| Formula | Space group | System | Theory | Result |
|---|---|---|---|---|
| ordered Sn0.25Ge0.75Te | Cm | biaxially strained by +2.4% in the (001) plane, cell otherwise fixed | DFT-PBEsol | mean nearest-neighbour distance 2.858 Å; shortest center-to-vertex distance in the Ge coordination polyhedron 2.818 Å; longest Ge bond length in the first coordination shell 3.261 Å |
| Ta4MoWCo2 | P4/mmm | +2.25% biaxial strain in the (110) plane, other dimensions held | DFT-PBE | mean nearest-neighbour distance 2.779 Å; shortest center-to-vertex distance in the Mo coordination polyhedron 2.778 Å; longest Mo bond length in the first coordination shell 2.778 Å |
| Tb2BiO2 | I4/mmm | +3% biaxial strain in the (100) plane, other dimensions held | DFT-PBE | mean nearest-neighbour distance 2.551 Å; shortest center-to-vertex distance in the O coordination polyhedron 2.261 Å; longest O bond length in the first coordination shell 2.290 Å |
| ordered Ga0.5Al1.5O3 | R3 | applied [11-20]–[0001] shear of +3.6% | DFT-PBEsol | mean nearest-neighbour distance 1.866 Å; shortest center-to-vertex distance in the Ga coordination polyhedron 1.894 Å; longest Ga bond length in the first coordination shell 2.127 Å |
| W2Mo2SeTe7 | P3m1 | biaxially strained by -3% in the (0001) plane, cell otherwise fixed | rev-vdW-DF2 | mean nearest-neighbour distance 2.685 Å; shortest center-to-vertex distance in the Mo coordination polyhedron 2.706 Å; longest Mo bond length in the first coordination shell 2.709 Å |
| HNiO2 | Cmcm | on the lattice of HFeO2 | DFT (LDA) | mean nearest-neighbour distance 1.539 Å; ⟨d⟩ from the Ni site to its 6 NNs 1.888 Å |
| V2Mo2SSe7 | P3m1 | cell parameters taken from Nb2Mo2SSe7 | rev-vdW-DF2 | mean nearest-neighbour distance 2.511 Å; ⟨d⟩ from the V site to its 6 NNs 2.482 Å |
| Cd3ZnS2Se2 | R3m | biaxially strained by +3% in the (11-20) plane, cell otherwise fixed | DFT-PBEsol | mean nearest-neighbour distance 2.533 Å; shortest center-to-vertex distance in the Se coordination polyhedron 2.640 Å; longest Se bond length in the first coordination shell 2.689 Å |